## NV (charge state −1) in diamond of ¹³C isotopic fraction 0.5%
PBE (216 sites) and PyCCE results
¹³C isotropic hyperfine constant a at the C1 site: 119 MHz
nuclear-spin quantum memories per color center: 0.176
FID time T2*: 3.93 µs
T_2 (Hahn echo): 1.93 ms

## negatively charged NV center in cubic SiC strained by (+1%, +1%, +1%) with ¹³C and ²⁹Si abundances of 3.55% and 1.2%
PBE (216 sites) and PyCCE results
¹³C isotropic hyperfine constant a at the C1 site: 47.9 MHz
nuclear-spin quantum memories per color center: 0.593
FID time T2*: 0.944 µs